melt-quenched amorphous SiO2–B2O3–ZrO2 (82.7 mol% SiO2, 11.7 mol% B2O3, 5.6 mol% ZrO2); r2SCAN+rVV10 (remark: a learned potential made the glass; the cells have voids); P-wave velocity VP: 5.40 km/s; transverse sound velocity vt: 3.08 km/s
melt-quenched amorphous SiO2–B2O3–Al2O3–BaO (72 mol% SiO2, 17.7 mol% B2O3, 4.3 mol% Al2O3, 6.1 mol% BaO); r2SCAN+rVV10 (remark: a learned potential made the glass); P-wave velocity VP: 4.75 km/s; transverse sound velocity vt: 2.84 km/s
amorphous Si50B26Al24 oxide; r2SCAN+rVV10 (remark: a learned potential made the glass); P-wave velocity VP: 5.75 km/s; transverse sound velocity vt: 3.40 km/s
melt-quenched amorphous Al0.8Si0.12B0.08ON0.37; r2SCAN+rVV10 (remark: a learned potential made the glass); P-wave velocity VP: 8.31 km/s; transverse sound velocity vt: 4.59 km/s
melt-quenched amorphous 50Na2O·50B2O3; r2SCAN+rVV10 (remark: a learned potential made the glass); P-wave velocity VP: 4.76 km/s; transverse sound velocity vt: 2.40 km/s
melt-quenched amorphous Si0.78B0.22O0.89N0.67; r2SCAN+rVV10 (remark: a learned potential made the glass); P-wave velocity VP: 7.97 km/s; transverse sound velocity vt: 4.57 km/s
melt-quenched amorphous Si0.65B0.35O0.64N0.79; r2SCAN+rVV10 (remark: a learned potential made the glass); P-wave velocity VP: 8.18 km/s; transverse sound velocity vt: 4.69 km/s
melt-quenched amorphous B2O3–SiO2 (33.3 mol% B2O3, 66.7 mol% SiO2); r2SCAN+rVV10 (remark: a learned potential made the glass; the cells have voids); P-wave velocity VP: 4.45 km/s; transverse sound velocity vt: 2.70 km/s
melt-quenched amorphous Nb2O5–Ta2O5 (72 mol% Nb2O5, 28 mol% Ta2O5); r2SCAN+rVV10 (remark: a learned potential made the glass; the cells have voids); P-wave velocity VP: 4.06 km/s; transverse sound velocity vt: 2.32 km/s
melt-quenched amorphous Si0.67B0.33O1.47N0.24; r2SCAN+rVV10 (remark: a learned potential made the glass); P-wave velocity VP: 5.98 km/s; transverse sound velocity vt: 3.52 km/s
melt-quenched amorphous Si0.77B0.23O0.79N0.73; r2SCAN+rVV10 (remark: a learned potential made the glass); P-wave velocity VP: 7.93 km/s; transverse sound velocity vt: 4.54 km/s
amorphous B64Si19Al17 oxynitride with 50% N; r2SCAN+rVV10 (remark: a learned potential made the glass); P-wave velocity VP: 7.47 km/s; transverse sound velocity vt: 4.15 km/s
amorphous Si68La26B6 oxynitride with 45% N; r2SCAN+rVV10 (remark: a learned potential made the glass); P-wave velocity VP: 5.80 km/s; transverse sound velocity vt: 3.20 km/s
melt-quenched amorphous Si0.57Al0.26Zr0.11B0.06O0.83N0.68; r2SCAN+rVV10 (remark: a learned potential made the glass); P-wave velocity VP: 7.78 km/s; transverse sound velocity vt: 4.38 km/s
amorphous Al57B22Ge16Ti5 oxide; r2SCAN+rVV10 (remark: a learned potential made the glass); P-wave velocity VP: 6.70 km/s; transverse sound velocity vt: 3.75 km/s
melt-quenched amorphous B2O3–SiO2–Al2O3–ZnO (28.6 mol% B2O3, 54.4 mol% SiO2, 7.5 mol% Al2O3, 9.5 mol% ZnO); r2SCAN+rVV10 (remark: a learned potential made the glass); P-wave velocity VP: 4.87 km/s; transverse sound velocity vt: 2.92 km/s